DFT results

[r²SCAN shifted to the HSE06 gap + spin-orbit coupling] SrBi₂SnS₆ (R3): RI (long-wavelength limit) = 3.07, optical permittivity ε_opt = 9.41, refractive index at 589 nm = 3.82, Δn (long-wavelength limit) = 0.065, Δn at 589 nm = 0.032, direct optical absorption onset E_onset at 1 μm⁻¹ = 1.56 eV
[r²SCAN+rVV10 shifted to the HSE06 gap] MnBr₂F₈ (P1̄): RI (long-wavelength limit) = 2.03, optical permittivity ε_opt = 4.12, refractive index at 589 nm = 2.23, Δn (long-wavelength limit) = 0.827, Δn at 589 nm = 1.186, direct optical absorption onset E_onset at 1 μm⁻¹ = 2.74 eV
[r²SCAN shifted to the HSE06 gap] Ag₃ReCl₂F₆ (C2/m): RI (long-wavelength limit) = 1.94, optical permittivity ε_opt = 3.75, refractive index at 589 nm = 1.96, Δn (long-wavelength limit) = 0.233, Δn at 589 nm = 0.621, direct optical absorption onset E_onset at 1 μm⁻¹ = 1.48 eV
[r²SCAN+rVV10 shifted to the HSE06 gap] C₂₂H₁₀N₈PtS₈ (P1̄): RI (long-wavelength limit) = 2.49, optical permittivity ε_opt = 6.18, refractive index at 589 nm = 3.30, Δn (long-wavelength limit) = 0.419, Δn at 589 nm = 2.452, direct optical absorption onset E_onset at 1 μm⁻¹ = 0.88 eV
[r²SCAN+U shifted to the HSE06 gap] Ac₂NiNpO₈ (P1̄): RI (long-wavelength limit) = 2.22, optical permittivity ε_opt = 4.92, refractive index at 589 nm = 2.34, Δn (long-wavelength limit) = 0.296, Δn at 589 nm = 0.339, direct optical absorption onset E_onset at 1 μm⁻¹ = 2.61 eV
[r²SCAN+rVV10 shifted to the HSE06 gap] C₁₀H₁₂N₂O (P1̄): RI (long-wavelength limit) = 1.82, optical permittivity ε_opt = 3.30, refractive index at 589 nm = 1.90, Δn (long-wavelength limit) = 0.625, Δn at 589 nm = 0.781, direct optical absorption onset E_onset at 1 μm⁻¹ = 3.78 eV
[r²SCAN+rVV10 shifted to the HSE06 gap] TlSrTbBr₆ (P3̄1c): RI (long-wavelength limit) = 1.85, optical permittivity ε_opt = 3.42, refractive index at 589 nm = 1.90, Δn (long-wavelength limit) = 0.020, Δn at 589 nm = 0.021, Abbe number Vd = 24
[r²SCAN shifted to the HSE06 gap] Sr₂CuNpO₆ (C2/m): RI (long-wavelength limit) = 2.15, optical permittivity ε_opt = 4.63, refractive index at 589 nm = 2.24, Δn (long-wavelength limit) = 0.121, Δn at 589 nm = 0.168, Abbe number Vd = 17
[r²SCAN+rVV10 shifted to the HSE06 gap] Fr₅AgSb₂ (R3̄m): RI (long-wavelength limit) = 2.76, optical permittivity ε_opt = 7.63, refractive index at 589 nm = 3.71, Δn (long-wavelength limit) = 0.218, Δn at 589 nm = 0.917, direct optical absorption onset E_onset at 1 μm⁻¹ = 1.56 eV
[r²SCAN+rVV10 shifted to the HSE06 gap] lanthanum diselenide (P2₁/c): RI (long-wavelength limit) = 3.27, optical permittivity ε_opt = 10.7, refractive index at 589 nm = 4.01, Δn (long-wavelength limit) = 0.831, Δn at 589 nm = 1.607, direct optical absorption onset E_onset at 1 μm⁻¹ = 1.77 eV
[r²SCAN+rVV10 shifted to the HSE06 gap] Ge₂SeS (Pmc2₁): RI (long-wavelength limit) = 3.39, optical permittivity ε_opt = 11.5, refractive index at 589 nm = 4.26, Δn (long-wavelength limit) = 0.058, Δn at 589 nm = 0.351, direct optical absorption onset E_onset at 1 μm⁻¹ = 2.01 eV
[r²SCAN shifted to the HSE06 gap] Th₂O(AsO₃)(AsO₄) (Cm): RI (long-wavelength limit) = 1.91, optical permittivity ε_opt = 3.66, refractive index at 589 nm = 1.95, Δn (long-wavelength limit) = 0.081, Δn at 589 nm = 0.086, Abbe number Vd = 38
[r²SCAN+U shifted to the HSE06 gap] TlVF₄ (P2₁/m): RI (long-wavelength limit) = 1.67, optical permittivity ε_opt = 2.79, refractive index at 589 nm = 1.69, Δn (long-wavelength limit) = 0.034, Δn at 589 nm = 0.035, Abbe number Vd = 42
[r²SCAN+rVV10 shifted to the HSE06 gap] C₇H₁₂Cl₆N₆O₆ (C2): RI (long-wavelength limit) = 1.70, optical permittivity ε_opt = 2.89, refractive index at 589 nm = 1.72, Δn (long-wavelength limit) = 0.169, Δn at 589 nm = 0.179, Abbe number Vd = 40
[r²SCAN+rVV10 shifted to the HSE06 gap] RbCd₃Cl₇ (C2/m): RI (long-wavelength limit) = 1.85, optical permittivity ε_opt = 3.42, refractive index at 589 nm = 1.89, Δn (long-wavelength limit) = 0.069, Δn at 589 nm = 0.078, Abbe number Vd = 32
[r²SCAN+rVV10 shifted to the HSE06 gap] K₈H₃Cl₄F (R3̄m): RI (long-wavelength limit) = 1.55, optical permittivity ε_opt = 2.40, refractive index at 589 nm = 1.57, Δn (long-wavelength limit) = 0.004, Δn at 589 nm = 0.003, Abbe number Vd = 34